DFT results

crystal & symmetry & functional & result \\
\hline
LiAm(CN$_{2}$)$_{2}$ & P2$_{1}$/m & r2SCAN & 6d orbital population per Am atom (occupied states) 1.3; mean energy of the filled americium 6d states measured from the valence band edge -4.99 eV; 5f orbital population per Am atom (occupied states) 6.2; mean energy of the filled americium 5f states measured from the valence band edge -0.98 eV; 2p orbital population per C atom (occupied states) 1.9; mean energy of the filled carbon 2p states measured from the valence band edge -5.73 eV \\
Zr$_{2}$TiPd$_{3}$ & Imma & r2SCAN & 4d orbital population per Zr atom (occupied states) 3.0; E$_{F}$-referenced center of mass of the occupied Zr 4d partial DOS -2.09 eV; 3d orbital population per Ti atom (occupied states) 2.7; E$_{F}$-referenced center of mass of the occupied Ti 3d partial DOS -2.33 eV; 4d orbital population per Pd atom (occupied states) 9.2; E$_{F}$-referenced center of mass of the occupied Pd 4d partial DOS -3.87 eV \\
Ti$_{2}$Mn$_{2}$Ir$_{2}$GaGe & P-4m2 & r2SCAN & 4p orbital population per Ge atom (occupied states) 3.2; E$_{F}$-referenced center of mass of the occupied Ge 4p partial DOS -4.75 eV \\
AuSiTe & Pnma & r2SCAN+rVV10 & 5p orbital population per Te atom (occupied states) 4.2; E$_{F}$-referenced center of mass of the occupied Te 5p partial DOS -2.76 eV \\
PbSnTe2 & P4/mmm & r2SCAN+rVV10 & 6s orbital population per Pb atom (occupied states) 1.9; mean energy of the filled lead 6s states measured from the valence band edge -8.36 eV; 6p orbital population per Pb atom (occupied states) 1.8; 5s orbital population per Sn atom (occupied states) 1.9; mean energy of the filled tin 5s states measured from the valence band edge -6.67 eV; 5p orbital population per Sn atom (occupied states) 1.9 \\
LaScPt2Ga & I-4m2 & r2SCAN & 5d orbital population per La atom (occupied states) 2.0; E$_{F}$-referenced center of mass of the occupied La 5d partial DOS -2.73 eV; 4f orbital population per La atom (occupied states) 0.2; E$_{F}$-referenced center of mass of the occupied La 4f partial DOS -2.24 eV; 3d orbital population per Sc atom (occupied states) 1.8; E$_{F}$-referenced center of mass of the occupied Sc 3d partial DOS -2.63 eV \\
lithium iron phosphate (LiFePO$_{4}$) & Cmcm & r2SCAN+U & 3d orbital population per Fe atom (occupied states) 6.2; mean energy of the filled iron 3d states measured from the valence band edge -3.29 eV; 3p orbital population per P atom (occupied states) 1.1; mean energy of the filled phosphorus 3p states measured from the valence band edge -6.92 eV; 2p orbital population per O atom (occupied states) 5.1; mean energy of the filled oxygen 2p states measured from the valence band edge -4.65 eV \\
V$_{5}$Fe$_{6}$Ni & Immm & r2SCAN & 3d orbital population per V atom (occupied states) 3.9; E$_{F}$-referenced center of mass of the occupied V 3d partial DOS -2.45 eV; 3d orbital population per Fe atom (occupied states) 6.7; E$_{F}$-referenced center of mass of the occupied Fe 3d partial DOS -3.12 eV; 3d orbital population per Ni atom (occupied states) 8.8; E$_{F}$-referenced center of mass of the occupied Ni 3d partial DOS -2.32 eV \\
La6CoRh2Au & R3 & r2SCAN & 4d orbital population per Rh atom (occupied states) 8.3; E$_{F}$-referenced center of mass of the occupied Rh 4d partial DOS -2.65 eV; 5d orbital population per Au atom (occupied states) 9.5; E$_{F}$-referenced center of mass of the occupied Au 5d partial DOS -5.33 eV \\
C$_{16}$H$_{18}$N$_{2}$Zn & P-1 & r2SCAN+rVV10 & 2p orbital population per C atom (occupied states) 2.8; mean energy of the filled carbon 2p states measured from the valence band edge -5.14 eV \\
Mg$_{2}$Ag$_{12}$Ga$_{7}$ & P-3 & r2SCAN & 4d orbital population per Ag atom (occupied states) 9.8; E$_{F}$-referenced center of mass of the occupied Ag 4d partial DOS -5.35 eV; 4s orbital population per Ga atom (occupied states) 1.4; E$_{F}$-referenced center of mass of the occupied Ga 4s partial DOS -6.51 eV; 4p orbital population per Ga atom (occupied states) 2.6; E$_{F}$-referenced center of mass of the occupied Ga 4p partial DOS -3.44 eV \\
FeSnF$_{6}$ & C2/m & r2SCAN+U & 2p orbital population per F atom (occupied states) 5.7; mean energy of the filled fluorine 2p states measured from the valence band edge -5.33 eV \\
ScGeSbO$_{6}$ & P4$_{2}$nm & r2SCAN & 3d orbital population per Sc atom (occupied states) 1.1; mean energy of the filled scandium 3d states measured from the valence band edge -3.18 eV; 4s orbital population per Ge atom (occupied states) 0.6; mean energy of the filled germanium 4s states measured from the valence band edge -8.09 eV; 4p orbital population per Ge atom (occupied states) 0.9; mean energy of the filled germanium 4p states measured from the valence band edge -4.96 eV \\
K$_{2}$Ca$_{2}$SbP & P4mm & r2SCAN+rVV10 & 3p orbital population per P atom (occupied states) 4.9; mean energy of the filled phosphorus 3p states measured from the valence band edge -0.69 eV \\
C$_{20}$H$_{16}$N$_{4}$O$_{16}$Yb$_{2}$ & P-1 & r2SCAN+rVV10 & 2p orbital population per N atom (occupied states) 3.7; mean energy of the filled nitrogen 2p states measured from the valence band edge -5.05 eV; 1s orbital population per H atom (occupied states) 0.5; mean energy of the filled hydrogen 1s states measured from the valence band edge -6.90 eV; 5d orbital population per Yb atom (occupied states) 1.1; mean energy of the filled ytterbium 5d states measured from the valence band edge -4.74 eV \\
cesium guanidinate (CH$_{4}$CsN$_{3}$) & Pnma & r2SCAN+rVV10 & 1s orbital population per H atom (occupied states) 0.5; mean energy of the filled hydrogen 1s states measured from the valence band edge -7.46 eV \\
YSc$_{5}$Cu$_{6}$ & Immm & r2SCAN & 4d orbital population per Y atom (occupied states) 2.5; E$_{F}$-referenced center of mass of the occupied Y 4d partial DOS -2.07 eV; 3d orbital population per Sc atom (occupied states) 1.9; E$_{F}$-referenced center of mass of the occupied Sc 3d partial DOS -1.87 eV; 3d orbital population per Cu atom (occupied states) 9.7; E$_{F}$-referenced center of mass of the occupied Cu 3d partial DOS -3.33 eV \\
monoclinic UTl$_{2}$Li$_{2}$Se$_{4}$ & C2/m, no. 12 & r2SCAN+rVV10 & 4p orbital population per Se atom (occupied states) 4.6; mean energy of the filled selenium 4p states measured from the valence band edge -2.48 eV \\
YCo$_{2}$SiB & I4mm & r2SCAN & 4d orbital population per Y atom (occupied states) 2.2; E$_{F}$-referenced center of mass of the occupied Y 4d partial DOS -3.17 eV; 3d orbital population per Co atom (occupied states) 7.9; E$_{F}$-referenced center of mass of the occupied Co 3d partial DOS -2.14 eV; 3p orbital population per Si atom (occupied states) 2.9; E$_{F}$-referenced center of mass of the occupied Si 3p partial DOS -3.65 eV \\
CaYbAt$_{4}$ & P2/m & r2SCAN+rVV10 & 5d orbital population per Yb atom (occupied states) 1.5; mean energy of the filled ytterbium 5d states measured from the valence band edge -6.42 eV; 4f orbital population per Yb atom (occupied states) 14; mean energy of the filled ytterbium 4f states measured from the valence band edge -0.07 eV; 6p orbital population per At atom (occupied states) 5.4; mean energy of the filled astatine 6p states measured from the valence band edge -4.04 eV \\
LaAu$_{6}$In$_{2}$ & Immm & r2SCAN & 5d orbital population per La atom (occupied states) 2.0; E$_{F}$-referenced center of mass of the occupied La 5d partial DOS -3.11 eV; 4f orbital population per La atom (occupied states) 0.2; E$_{F}$-referenced center of mass of the occupied La 4f partial DOS -2.60 eV; 5d orbital population per Au atom (occupied states) 9.7; E$_{F}$-referenced center of mass of the occupied Au 5d partial DOS -4.58 eV \\
Ag$_{8}$Au$_{4}$Ge & Pm & r2SCAN & 4d orbital population per Ag atom (occupied states) 9.9; E$_{F}$-referenced center of mass of the occupied Ag 4d partial DOS -4.74 eV; 5d orbital population per Au atom (occupied states) 9.8; E$_{F}$-referenced center of mass of the occupied Au 5d partial DOS -4.37 eV; 4s orbital population per Ge atom (occupied states) 1.7; E$_{F}$-referenced center of mass of the occupied Ge 4s partial DOS -8.44 eV \\
Mg2RhSn & P63/mmc & r2SCAN & 4d orbital population per Rh atom (occupied states) 8.7; E$_{F}$-referenced center of mass of the occupied Rh 4d partial DOS -2.33 eV; 5s orbital population per Sn atom (occupied states) 1.6; E$_{F}$-referenced center of mass of the occupied Sn 5s partial DOS -7.81 eV; 5p orbital population per Sn atom (occupied states) 3.4; E$_{F}$-referenced center of mass of the occupied Sn 5p partial DOS -2.97 eV \\
K$_{3}$Np$_{3}$HfS$_{8}$ & R-3m & r2SCAN+rVV10 & 3p orbital population per S atom (occupied states) 4.7; mean energy of the filled sulfur 3p states measured from the valence band edge -3.48 eV \\
Ba2Pd4SnGe3 & P-4m2 & r2SCAN & 5p orbital population per Sn atom (occupied states) 2.8; E$_{F}$-referenced center of mass of the occupied Sn 5p partial DOS -2.75 eV; 4s orbital population per Ge atom (occupied states) 1.6; E$_{F}$-referenced center of mass of the occupied Ge 4s partial DOS -8.46 eV; 4p orbital population per Ge atom (occupied states) 3.0; E$_{F}$-referenced center of mass of the occupied Ge 4p partial DOS -2.78 eV \\
Ti$_{3}$InC & Cmcm & r2SCAN & 2p orbital population per C atom (occupied states) 3.4; E$_{F}$-referenced center of mass of the occupied C 2p partial DOS -3.53 eV \\
Ni$_{9}$AlAs$_{2}$ & P4/mmm & r2SCAN & 4p orbital population per As atom (occupied states) 3.7; E$_{F}$-referenced center of mass of the occupied As 4p partial DOS -5.99 eV \\
famatinite-type Cu$_{3}$AsSe$_{4}$ & - & r2SCAN & 3d orbital population per Cu atom (occupied states) 9.7; E$_{F}$-referenced center of mass of the occupied Cu 3d partial DOS -2.41 eV; 4s orbital population per As atom (occupied states) 1.7; E$_{F}$-referenced center of mass of the occupied As 4s partial DOS -12.29 eV; 4p orbital population per As atom (occupied states) 2.8; 4p orbital population per Se atom (occupied states) 4.6 \\
BaRhIn$_{3}$Sn & Pmma & r2SCAN & 5p orbital population per Ba atom (occupied states) 5.9; E$_{F}$-referenced center of mass of the occupied Ba 5p partial DOS -14.11 eV; 4d orbital population per Rh atom (occupied states) 8.5; E$_{F}$-referenced center of mass of the occupied Rh 4d partial DOS -2.62 eV; 5s orbital population per In atom (occupied states) 1.3; E$_{F}$-referenced center of mass of the occupied In 5s partial DOS -5.51 eV \\
Cs$_{4}$BaP$_{6}$O$_{18}$ & P31c & r2SCAN & 5p orbital population per Cs atom (occupied states) 6.0; mean energy of the filled cesium 5p states measured from the valence band edge -5.63 eV; 5p orbital population per Ba atom (occupied states) 6.0; mean energy of the filled barium 5p states measured from the valence band edge -9.32 eV; 3p orbital population per P atom (occupied states) 1.2; mean energy of the filled phosphorus 3p states measured from the valence band edge -5.13 eV \\
Tb$_{3}$Ir$_{4}$Ge$_{13}$ & Pm-3n & r2SCAN & 4p orbital population per Ge atom (occupied states) 2.6; E$_{F}$-referenced center of mass of the occupied Ge 4p partial DOS -3.75 eV \\
La$_{2}$ScSb$_{2}$ & P4/mbm & r2SCAN+rVV10 & 5d orbital population per La atom (occupied states) 2.3; E$_{F}$-referenced center of mass of the occupied La 5d partial DOS -2.30 eV; 4f orbital population per La atom (occupied states) 0.2; E$_{F}$-referenced center of mass of the occupied La 4f partial DOS -1.88 eV; 3d orbital population per Sc atom (occupied states) 1.6; E$_{F}$-referenced center of mass of the occupied Sc 3d partial DOS -1.43 eV \\